First-principles data

Q: What does PBE give for C14 HfOs2(10-10) surface (9.0 Å slab)?
A: The near-Fermi-level density of states (DOS, window half-width ≈ 0.2 eV) is 1.138 states/eV per atom.